DFT results

Crystal  Symmetry  Case  Functional  Result
WGa3  Pmm2  -  MACE-MPA-0 (machine-learned potential)  lowest optical phonon at the zone centre (negative if imaginary) 70.44 cm⁻¹
GaVO₄ (gallium vanadate)  F-43m, cubic  -  PBEsol+U  lowest optical phonon at the zone centre (negative if imaginary) -79.25 cm⁻¹
TaPt₅  Cmmm, orthorhombic  -  PET-MAD-S 1.6 (machine-learned potential)  lowest optical phonon at the zone centre (negative if imaginary) 86.70 cm⁻¹
Sb₂Ti₄O₁₁  C2/m, monoclinic  -  r²SCAN  lowest optical phonon at the zone centre (negative if imaginary) -158.0 cm⁻¹
La2PtS  R-3m  on the lattice of La2PtSe  r²SCAN  lowest optical phonon at the zone centre (negative if imaginary) 60.29 cm⁻¹
ZnSb₂S  R3m, rhombohedral  -  PBEsol+D3  lowest optical phonon at the zone centre (negative if imaginary) 28.99 cm⁻¹
InAsO₄ (indium arsenate)  I4₁/a, tetragonal  -  GGA-PBEsol  lowest optical phonon at the zone centre (negative if imaginary) 119.6 cm⁻¹; mean electronic relative permittivity 4.832; long-wavelength refractive index (mean over directions) 2.198
full-Heusler FeCo₂Ga  -  -  CHGNet 0.3.0 (machine-learned potential)  lowest optical phonon at the zone centre (negative if imaginary) 142.6 cm⁻¹